PBEsol + spin-orbit coupling run on SnTaS2 (space group P6_3/mmc) finished: superconducting temperature at other mu star (0.10) = 1.6 K, superconducting temperature at other mu star (0.16) = 0.49 K
DFT (r2SCAN) run on SrNi2P4 (space group Fddd) finished: superconducting temperature at other mu star (0.10) = 0.11 K, superconducting temperature at other mu star (0.16) = 0.00 K
PBEsol + spin-orbit coupling run on Sc3PtZn2 (space group P-3m1) finished: superconducting temperature at other mu star (0.10) = 1.9 K, superconducting temperature at other mu star (0.16) = 0.74 K
DFT (r2SCAN) run on BaNi2P2 (space group I4/mmm) finished: superconducting temperature at other mu star (0.10) = 4.8 K, superconducting temperature at other mu star (0.16) = 2.3 K
DFT (r2SCAN) run on BaZnIn2Sn (space group I4mm) finished: superconducting temperature at other mu star (0.10) = 0.00 K, superconducting temperature at other mu star (0.16) = 0.00 K
DFT (r2SCAN) run on antiperovskite Y3SnC finished: superconducting temperature at other mu star (0.10) = 0.00 K, superconducting temperature at other mu star (0.16) = 0.00 K
DFT (r2SCAN) run on ScRuRhIn (space group Pmmm) finished: superconducting temperature at other mu star (0.10) = 0.00 K, superconducting temperature at other mu star (0.16) = 0.00 K
DFT (r2SCAN) run on Ti4GeC3 (space group P6_3/mmc) finished: superconducting temperature at other mu star (0.10) = 0.14 K, superconducting temperature at other mu star (0.16) = 0.00 K
DFT (r2SCAN) run on Pd3Bi2S2 (space group I2_13) finished: superconducting temperature at other mu star (0.10) = 0.23 K, superconducting temperature at other mu star (0.16) = 0.00 K
DFT (r2SCAN) run on YRh2Ge2 (space group I4/mmm) finished: superconducting temperature at other mu star (0.10) = 0.94 K, superconducting temperature at other mu star (0.16) = 0.15 K
PBEsol + spin-orbit coupling run on ThRh2 (space group P6_3/mmc) finished: superconducting temperature at other mu star (0.10) = 0.00 K, superconducting temperature at other mu star (0.16) = 0.00 K
DFT-PBEsol run on Ca2Ni12As7 (space group P-6) finished: superconducting temperature at other mu star (0.10) = 0.87 K, superconducting temperature at other mu star (0.16) = 0.16 K
PBEsol + spin-orbit coupling run on ScPtGe (space group Pnma) finished: superconducting temperature at other mu star (0.10) = 0.87 K, superconducting temperature at other mu star (0.16) = 0.17 K
DFT (r2SCAN) run on Ta2Co (space group I4/mcm) finished: superconducting temperature at other mu star (0.10) = 2.5 K, superconducting temperature at other mu star (0.16) = 0.88 K
DFT (r2SCAN) run on half-Heusler MgPdSb finished: superconducting temperature at other mu star (0.10) = 0.26 K, superconducting temperature at other mu star (0.16) = 0.00 K
PBEsol + spin-orbit coupling run on HfCuSiAs (space group P4/nmm) finished: superconducting temperature at other mu star (0.10) = 0.00 K, superconducting temperature at other mu star (0.16) = 0.00 K
DFT (r2SCAN) run on C14 Cu2Cd finished: superconducting temperature at other mu star (0.10) = 0.00 K, superconducting temperature at other mu star (0.16) = 0.00 K
DFT (r2SCAN) run on Mo2Si (space group I4/mcm) finished: superconducting temperature at other mu star (0.10) = 7.0 K, superconducting temperature at other mu star (0.16) = 3.5 K
DFT (r2SCAN) run on LaRuSi (space group P4/nmm) finished: superconducting temperature at other mu star (0.10) = 1.6 K, superconducting temperature at other mu star (0.16) = 0.50 K
DFT (r2SCAN) run on NbW5 (space group Cmmm) finished: superconducting temperature at other mu star (0.10) = 0.00 K, superconducting temperature at other mu star (0.16) = 0.00 K
DFT (r2SCAN) run on YNiB4 (space group I4/mmm) finished: superconducting temperature at other mu star (0.10) = 0.00 K, superconducting temperature at other mu star (0.16) = 0.00 K
DFT (r2SCAN) run on Pd5InAs (space group P4/mmm) finished: superconducting temperature at other mu star (0.10) = 0.00 K, superconducting temperature at other mu star (0.16) = 0.00 K
DFT (r2SCAN) run on Y2CuGa3 (space group P3m1) finished: superconducting temperature at other mu star (0.10) = 0.00 K, superconducting temperature at other mu star (0.16) = 0.00 K
DFT (r2SCAN) run on TaRu3 (space group I4/mmm) finished: superconducting temperature at other mu star (0.10) = 7.5 K, superconducting temperature at other mu star (0.16) = 4.1 K
PBEsol + spin-orbit coupling run on MgZn2-type ZrRe2 finished: superconducting temperature at other mu star (0.10) = 9.9 K, superconducting temperature at other mu star (0.16) = 6.2 K
PBEsol + spin-orbit coupling run on YGaI (space group P-3m1) finished: superconducting temperature at other mu star (0.10) = 0.00 K, superconducting temperature at other mu star (0.16) = 0.00 K
DFT (r2SCAN) run on La2RhIrB2N2 (space group P-4m2) finished: superconducting temperature at other mu star (0.10) = 0.00 K, superconducting temperature at other mu star (0.16) = 0.00 K
DFT (r2SCAN) run on LuNiAl (space group P-62m) finished: superconducting temperature at other mu star (0.10) = 0.68 K, superconducting temperature at other mu star (0.16) = 0.10 K
DFT (r2SCAN) run on α-Ti (space group P6_3/mmc) finished: superconducting temperature at other mu star (0.10) = 3.3 K, superconducting temperature at other mu star (0.16) = 1.3 K
DFT (r2SCAN) run on Ti4NbC4 (space group I4/m) finished: superconducting temperature at other mu star (0.10) = 3.2 K, superconducting temperature at other mu star (0.16) = 0.80 K
DFT (r2SCAN) run on YNiBC (space group P4/nmm) finished: superconducting temperature at other mu star (0.10) = 0.00 K, superconducting temperature at other mu star (0.16) = 0.00 K
DFT (r2SCAN) run on cubic Laves phase LaMg2 finished: superconducting temperature at other mu star (0.10) = 1.5 K, superconducting temperature at other mu star (0.16) = 0.57 K